(101) surface of α-cristobalite SiO2 with a single-silanol density of 4.9 nm⁻², surface O atom (bonded to H and Si, and to Hf of the adsorbate; level with the adsorbate-free surface's top heavy atom) beside the adsorbed product of the step Hf-O-H* + GaMe3 → Hf-O-GaMe2* + CH4 (earlier: HfCl4 binds at O-H and loses Cl as HCl, then H2O replaces the grafted group's Cl with OH, releasing HCl (three times)), adsorbate coverage of 0.61 per nm² by r2SCAN ΔSCF on r2SCAN+rVV10 geometries (remark: its lab check passed, but had no case like this; the product may have lower forms) -> O 1s core-electron binding energy (CEBE) from the adsorbate-free substrate's vacuum level on a scale anchored to one measured line 539.66 eV, O 1s relative binding energy (substrate line set to zero) 1.69 eV, O 1s core-level shift excluding final-state screening, relative to the same line of the substrate 1.49 eV, O 1s final-state shift vs. the substrate line 0.20 eV
hydroxylated α-Al2O3(0001), with 15.3 bridging OH per nm², surface O atom (bonded to H and 2 Al, and to Al of the adsorbate; donating 2 H bonds to O; 0.1 Å above the adsorbate-free surface's top heavy atom) beside the adsorbed product of the step O-H* + AlMe2(OiPr) → O-AlMe(OiPr)* + CH4, coverage 0.73 per nm² by HSE06 ΔSCF on r2SCAN+rVV10 geometries (remark: its lab check passed, but had no case like this; the product may have lower forms) -> O 1s core-electron binding energy (CEBE) from the adsorbate-free substrate's vacuum level on a scale anchored to one measured line 536.14 eV, O 1s relative binding energy (substrate line set to zero) 1.99 eV
hydroxylated (001) surface of monoclinic HfO2 with 7.6 bridging OH groups per nm², surface O atom (bonded to H and 2 Hf, and to Hf of the adsorbate; level with the adsorbate-free surface's top heavy atom) beside the adsorbed product of the step O-H* + Hf(NEtMe)4 → O-Hf(NEtMe)3* + HNEtMe, adsorbate coverage of 0.95 per nm² by HSE06 ΔSCF on r2SCAN+rVV10 geometries (remark: its lab check passed, but had no case like this; the product may have lower forms) -> O 1s core-electron binding energy (CEBE) from the adsorbate-free substrate's vacuum level on a scale anchored to one measured line 537.29 eV, O 1s relative binding energy (substrate line set to zero) 1.98 eV
pristine W(110), O atom (bonded to 3 W of the surface) of reacted MoOCl4 (split into Cl2Mo (on W), O (on W) and 2 × Cl (on W)), adsorbate coverage of 0.88 per nm² by PBEsol ΔSCF on r2SCAN+rVV10 geometries (remark: its lab check passed, but had no case like this; other products may be lower) -> binding energy Eb of the oxygen 1s level with respect to the Fermi energy after calibration to one experimental line 530.80 eV
(111) face of TiN with a full O adlayer, one-third H-capped, occupying the positions of the missing next N layer, surface O atom (bonded to 3 Ti, and to Ga of the adsorbate; level with the adsorbate-free surface's top heavy atom) beside intact adsorbed GaMe3, adsorbate coverage of 1.08 per nm² by RPBE ΔSCF on r2SCAN+rVV10 geometries (remark: its lab check passed, but had no case like this; an idealized termination) -> binding energy Eb of the oxygen 1s level with respect to the Fermi energy after calibration to one experimental line 530.47 eV
fluorinated anatase TiO2(001), with 4.7 terminal F per nm², surface O atom (bonded to 2 Ti; 0.9 Å below the surface's top heavy atom; one of 6 alike) by HSE06 ΔSCF on r2SCAN+rVV10 geometries (remark: its lab check passed, but had no case like this; the real surface's full reconstruction is left out) -> O 1s XPS binding energy on the vacuum scale with single-line experimental calibration 536.84 eV, O 1s relative binding energy (substrate line set to zero) 0.09 eV
Si-terminated bare CoSi2(111) surface (outermost trilayer Si-Co-Si), O atom (bonded to C, and to Si of the surface; O-C 1.28 Å, O-surface Si 1.82 Å) of intact adsorbed W(CO)6, adsorbate coverage of 0.91 per nm² by RPBE ΔSCF on r2SCAN+rVV10 geometries (remark: its lab check passed, but had no case like this; partly dissociated, with a bond stretched by over 18%; at best metastable, as a reacted form is lower) -> binding energy Eb of the oxygen 1s level with respect to the Fermi energy after calibration to one experimental line 532.07 eV
dimerized Si(100) (2×1) with a monolayer of Cl, one on each dimer atom, O atom (bonded to 2 Si of the surface) of reacted N2O (split into N2 (with no bond to the surface) and O (on Si)), adsorbate coverage of 0.85 per nm² by PBEsol ΔSCF on r2SCAN+rVV10 geometries (remark: other products may be lower) -> O 1s core-electron binding energy (CEBE) from the adsorbate-free substrate's vacuum level on a scale anchored to one measured line 537.03 eV
Si(001)–Al2O3 interface, mean line of the regular O atoms inside the amorphous Al2O3 in a stack by HSE06 ΔSCF (remark: one small model of the interface) -> Si-VBM-referenced O 1s binding energy Eb with single-line calibration to experiment 531.23 eV
hydroxylated (-111) surface of monoclinic ZrO2 with 4.5 bridging OH groups per nm², O atom (in Cl2HHfO; bonded to H and Hf, and to Zr of the surface) of the adsorbed product of the step O-HfCl3* + H2O → O-HfCl2(OH)* + HCl (earlier: HfCl4 binds at O-H and loses Cl as HCl), adsorbate coverage of 0.75 per nm² by PBEsol ΔSCF on r2SCAN+rVV10 geometries (remark: its lab check passed, but had no case like this; the product may have lower forms) -> O 1s core-electron binding energy (CEBE) from the adsorbate-free substrate's vacuum level on a scale anchored to one measured line 536.00 eV, O 1s relative binding energy (substrate line set to zero) 1.17 eV
amorphous Si3N4 with NH2 and NH surface densities of 4.3 and 4.3 nm⁻², respectively, O atom (bonded to 2 O) of intact adsorbed O3, adsorbate coverage of 0.86 per nm² by HSE06 ΔSCF on r2SCAN+rVV10 geometries (remark: its lab check passed, but had no case like this; one small patch, and a learned potential made the glass; the surface is metastable, as it has a lower form; at best metastable, as a reacted form is lower; less sure, as electrons probably drifted into a level that the hole pulls down) -> O 1s core-electron binding energy (CEBE) from the adsorbate-free substrate's vacuum level on a scale anchored to one measured line 538.13 eV
o-phase Hf0.5Zr0.5O2 with W(001) top and bottom electrodes and 6.0 added O per nm², O atom (bonded to 1 Al at 1.82 Å, 1 W at 2.13 Å and 1 Zr at 2.18 Å; bonded to the added Al; 2.0 Å into the orthorhombic Hf0.5Zr0.5O2 from the electrode's outer plane that the polarization points towards) at Al on Zr's site (3.1 Å into the orthorhombic Hf0.5Zr0.5O2 from the electrode's outer plane that the polarization points towards) in a stack by LAK ΔSCF on r2SCAN geometries (remark: atoms' shifts narrowly missed their lab check; one small model of the interface; the stack has a lower, rebuilt form; the oxide's binding energies are probably too high) -> binding energy of the oxygen 1s core level from the Fermi energy, calibrated using one experimental line 530.02 eV
Mo(110), with half a layer of O in threefold hollows (2×1), O atom (bonded to S) of intact adsorbed MeSO3H, coverage 0.89 per nm² by r2SCAN ΔSCF on r2SCAN+rVV10 geometries (remark: its lab check passed, but had no case like this; at best metastable, as a reacted form is lower) -> binding energy Eb of the oxygen 1s level with respect to the Fermi energy after calibration to one experimental line 532.23 eV
TiN(001)/amorphous HfO2/TiN(001) with an excess of 5.2 O atoms nm⁻², added O atom (bonded to 2 Hf at 1.88 to 1.95 Å with an angle of 137°; 4.3 Å into the amorphous HfO2 from the electrode's outer plane) at interstitial O (4.3 Å into the amorphous HfO2 from the electrode's outer plane) in a stack by LAK ΔSCF on r2SCAN geometries (remark: atoms' shifts narrowly missed their lab check; one small model of the interface; the stack has a lower, rebuilt form; includes a wider rearrangement of the stack; atoms move off their sites; the oxide's binding energies are probably too high) -> binding energy of the oxygen 1s core level from the Fermi energy, calibrated using one experimental line 529.54 eV
clean amorphous InGaZnO4 surface, O atom (bonded to C; one of 5 alike) of intact adsorbed W(CO)6, adsorbate coverage of 0.86 per nm² by r2SCAN ΔSCF on r2SCAN+rVV10 geometries (remark: its lab check passed, but had no case like this; one small patch, and a learned potential made the glass; a bond of the surface opens) -> O 1s core-electron binding energy (CEBE) from the adsorbate-free substrate's vacuum level on a scale anchored to one measured line 539.20 eV, O 1s relative binding energy (substrate line set to zero) 3.16 eV, O 1s core-level shift excluding final-state screening, relative to the same line of the substrate 2.78 eV, O 1s final-state shift vs. the substrate line 0.38 eV
gaseous nitric acid (HNO3), O atom (bonded to N; one of 2 alike), free molecule by PBEsol ΔSCF on r2SCAN+rVV10 geometries -> O 1s XPS binding energy on the vacuum scale with single-line experimental calibration 540.56 eV, ΔEB(O 1s) relative to O bound to 2 H in H2O(g) 0.66 eV